Calculated properties

Sc$_4$Pt$_2$PdCu intermetallic (R$\bar{3}$m, #166); HSE06 hybrid DFT; electronic DOS in a window of about ±0.4 eV centered on the Fermi energy: 0.474 states/eV per atom
Al$_4$InAs$_3$Sb$_2$ (Cm, #8), (0 1 0) facet, 8.4 Å thick film; HSE06 hybrid DFT; calculated bandgap energy: 1.60 eV
MgZn2O3 (Pm), Hg substituting for Zn (site 4 of 4), 1 in 16; HSE06 hybrid DFT (remark: doubtful: it includes the strain energy of another functional's geometry); energy of substitution: 3.10 eV
tetragonal MoBaO$_4$, cobalt incorporated on the molybdenum sublattice, 1 in every 4 substituted; HSE06 hybrid DFT; energy of substitution: 8.84 eV
Cd$_3$Mg$_2$Se$_2$Te$_3$ (Imm2, #44), neutral tellurium vacancy (next to 2 Cd and 2 Mg), 30-atom supercell; HSEsol; calculated largest eigenvalue gap in the neighborhood of the Fermi level: 1.830 eV; calculated occupied-unoccupied gap: 1.830 eV
Co3Ag (Pmmn); DFT (PBEsol); calculated bandgap energy: 0.00 eV
CaPtAl$_2$ intermetallic (R3m, #160), (11$\bar{2}$0) facet, 6.5 Å thick film; HSE06 hybrid DFT; workfunction: 3.59 eV
B$_2$CS (I$\bar{4}$2d, #122), (1 1 0) facet, 5.8 Å thick film; r2SCAN meta-GGA; E$_{vac}$ − E$_{VBM}$: 5.39 eV
Rb2TiF5 (Immm), (010) surface, 15.8 Å film; HSE06 hybrid DFT (remark: doubtful: it includes the strain energy of another functional's geometry); surface energy σ: 0.49 J m-2
rubidium manganese selenide (RbMnSe$_2$) (I$\bar{4}$m2, #119), (1 0 0) facet, 5.9 Å thick film; HSE06 hybrid DFT (remark: doubtful); electronic DOS in a window of about ±0.2 eV centered on the Fermi energy: 0.128 states/eV per atom
strontium hafnium oxide (SrHfO$_3$) (Pnma, #62), phosphorus incorporated on the oxygen sublattice (site 1 of 2), 1 in every 24 substituted; r2SCAN meta-GGA; cell spin magnetic moment: 1 μB; highest spin magnetic moment among all atomic sites: 0.478 μB
RhCoPt$_2$ intermetallic (R$\bar{3}$m, #166); MACE-MPA-0 (machine-learned potential); enthalpy of formation: -0.02 eV atom⁻¹
VGeSb (P4/nmm, #129); PBEsol+DMFT; maximum long-time d-shell magnetic moment in the paramagnetic phase: 0.170 μB; largest instantaneous d-shell moment m$_{inst}$: 1.865 μB; mass enhancement m*/m: 1.248
Al$_2$BP$_2$As (I$\bar{4}$m2, #119), (1 0 0) facet, 9.1 Å thick film; r2SCAN meta-GGA; E$_{vac}$ − E$_{VBM}$: 5.13 eV
Hf2AgZn2 (P4/mbm), neutral Hf vacancy, 30-atom cell; DFT (PBEsol); electronic DOS in a window of about ±0.4 eV centered on the Fermi energy: 0.702 states/eV per atom
Pt3Sn4 (C2/m), (001) surface, 10.8 Å film; HSE12s; electronic DOS in a window of about ±0.2 eV centered on the Fermi energy: 0.413 states/eV per atom
ZrCoSi3 (Cmmm), (100) surface, 5.7 Å film; SevenNet-0 (machine-learned potential); surface energy σ: 1.50 J m-2
RuCo$_2$Al$_3$ intermetallic (P4/mmm, #123), (1 1 0) facet, 4.1 Å thick film; HSE06 hybrid DFT (remark: doubtful); highest spin magnetic moment among all atomic sites: 1.694 μB
Hf$_2$V$_3$Rh intermetallic (R$\bar{3}$m, #166), neutral rhodium-on-vanadium antisite, 24-atom supercell; DFT (PBEsol); electronic DOS in a window of about ±0.4 eV centered on the Fermi energy: 0.919 states/eV per atom
SrAu$_4$ZnIn intermetallic (I$\bar{4}$m2, #119); r²SCAN+D4; electronic DOS in a window of about ±0.4 eV centered on the Fermi energy: 0.310 states/eV per atom
manganese tantalum fluoride (MnTa$_2$F$_{12}$) (P$\bar{1}$, #2); HSEsol; calculated bandgap energy: 5.31 eV
SrBiO2Br (P21/m), (010) surface, 8.5 Å film; DFT (PBEsol); surface energy σ: 0.48 J m-2
Ba2SrS3, (100) film, about 11 Å thick ({110} on the underlying cubic axes); DFT (PBEsol); calculated bandgap energy: 1.67 eV
ZnCaSO (Pmm2, #25); MACE-MPA-0 (machine-learned potential); maximum phonon frequency at Γ (simulation cell): 420.6 cm⁻¹
ordered AlP$_{0.5}$Sb$_{0.5}$ (I$\bar{4}$2d, #122); r²SCAN+rVV10; calculated largest eigenvalue gap in the neighborhood of the Fermi level: 1.457 eV; calculated occupied-unoccupied gap: 1.457 eV
ferroelectric NbLiO$_3$, tellurium incorporated on the niobium sublattice, Te doping level: 12.5%; r2SCAN meta-GGA; unit-cell edge length a: 5.143 Å; c: 13.90 Å; average distance from the impurity site to the 6 nearest atoms: 2.033 Å; lattice volume change on a per-atom basis: 0.304 %
palladium indium oxide (Pd$_2$InO$_4$) (C2/c, #15), zinc incorporated on the indium sublattice, 1 in every 4 substituted; MACE-MPA-0 (machine-learned potential); energy of substitution: 1.63 eV
AuAsO$_4$ (I$\bar{4}$, #82), (1 0 0) facet, 6.0 Å thick film; r2SCAN meta-GGA; surface energy σ: 0.47 J m-2
iron nickel arsenide (Fe$_2$NiAs) (I$\bar{4}$, #82); DFT (PBEsol); polycrystalline shear wave velocity: 2.693 km s⁻¹; Debye characteristic temperature from elastic data: 396.7 K
YTeBr (Pmmn), sheet, 1 layer; HSE06+D3; calculated bandgap energy: 2.16 eV
ordered In$_{0.5}$Al$_{0.5}$Se (P$\bar{1}$, #2), (1 0 0) facet, 9.9 Å thick film; HSE06 hybrid DFT; calculated bandgap energy: 1.69 eV
Zn$_3$CdS$_3$Te (P3m1, #156), neutral zinc vacancy (site 4 of 6), 48-atom supercell; r2SCAN meta-GGA; mean outward relaxation of the nearest neighbours around the defect: 0.064 Å; displacement d$_{max}$ of the most displaced host atom: 0.163 Å